Simulation summary

[PET-OMAD-S (machine-learned potential)] Pd6TeS5 in R32: average volume per atom = 17 Å³ per atom
[vdW-DF3-opt1] Si2C in Cm: mean density of states in a window of roughly ±0.4 eV centred on EF = 0.116 states/eV per atom
[r2SCAN meta-GGA] Y5RhAu4 in P4/mmm, (110) face, 10.0 Å film: average distance from each atom to its closest neighbor = 2.923 angstrom, film thickness t from the outermost nuclear positions = 7.790 angstrom, closest atom–atom distance = 2.729 angstrom
[optB88-vdW] tetradymite-type Sb2SeTe2 in R-3m, tungsten on the antimony site, 1 in 14 (remark: doubtful: the moment doesn't fit the electron count, so bands are partly filled on this k-mesh): net spin magnetic moment per cell = 2.83 Bohr magnetons, maximum spin magnetic moment on a single atom = 1.871 Bohr magnetons
[HSE03] Ca2RhNi3Sb4 in C222, Pd substituting for Ni (4-fold site), 1 in 9: mean density of states in a window of roughly ±0.4 eV centred on EF = 0.447 states/eV per atom
[r2SCAN meta-GGA] SrMnZrN3, (110) thin film, about 9 Å thick (on the ordered crystal's own axes), with Ca for the outermost Sr: net spin moment = 0.4 μB/atom
[r2SCAN meta-GGA] Np2Pd2In in P4/mbm (remark: not the ground state): theoretical E_gap = 0.0 eV
[DFT-LDA] ZrTaNi4Si4 in Cmmm: average volume per atom = 13 Å³ per atom